Calculated properties

With PBE, we obtain for a (11-20) slab of K1 S1 Sc1 Te1 (space group R3m) (6.1 Å film) a calculated E$_{g}$^dir of 1.109 eV. With LDA, we obtain for full-Heusler Ni$_{2}$MnSn a mean density of states in a window of roughly ±0.2 eV centred on E$_{F}$ of 0.669 states/eV per atom, a mean magnitude of the group velocity on the Fermi surface of 4.317 10⁵ m/s, a spin polarization near E$_{F}$ of -26.93 % and a highest spin magnetic moment among all atomic sites of 3.608 μB. Calculations on a neutral Mg vacancy in MgZn3S3Te (space group P3m1) (32-atom cell) with PBEsol (remark: doubtful) yield a total spin magnetic moment of the cell of 0.222 μB and a highest spin magnetic moment among all atomic sites of 0.063 μB. With PET-OMat-S (machine-learned potential), we obtain for Ge7C (space group P-43m) a bulk modulus B$_{0}$ of 70 GPa. Calculations on a selenium-on-sulfur substitution (Se$_\text{S}$) in a sheet of tungsten disulfide (1 in 24) with PBEsol (remark: doubtful) yield an ionization potential (IP) of 5.66 eV. Calculations on a (100) slab of zirconium dioxide (space group P4$_{2}$/nmc) (9.1 Å film) with HSE06 yield an ionization potential (IP) of 6.02 eV. Calculations on a neutral copper antisite on the aluminum site (Cu$_\text{Al}$) in Al1 Cu1 Ti2 (space group P4/mmm) (32-atom cell, from the pure elements) with PBEsol yield a ΔE$_{f}$ of 0.79 eV. With PET-OMat-S (machine-learned potential), we obtain for Pb3Sn2S5 (space group C2/m) an average volume per atom of 26.2 A^3/atom. Calculations on a neutral vacant zirconium site (Va$_\text{Zr}$) (site 2 of 2) in ordered Sc$_{0.5}$In$_{0.5}$ZrN$_{2}$ (space group R3m) (32-atom cell, from the pure elements) with r2SCAN yield a ΔE$_{f}$ of 3.18 eV. Calculations on a neutral sulfur antisite on the molybdenum site (S$_\text{Mo}$) in ordered W$_{0.5}$Mo$_{0.5}$S$_{0.5}$Se$_{1.5}$ (space group P3m1) (24-atom cell, from the pure elements) with LDA (remark: doubtful: it includes the strain energy of another functional's geometry) yield a ΔE$_{f}$ of 5.59 eV. With vdW-DF-C09, we obtain for a (100) slab of Rh2O3(II)-type indium(III) oxide (8.0 Å film) an EA of 4.70 eV. As measured, In2O3 (Ia-3) has an electron affinity of 4.5 eV. With rev-vdW-DF2, we obtain for an antimony-on-silicon substitution (Sb$_\text{Si}$) in ordered TiSi$_{0.5}$Ge$_{0.5}$ (space group Pmma) (25% Sb) a mean density of states in a window of roughly ±0.4 eV centred on E$_{F}$ of 0.674 states/eV per atom.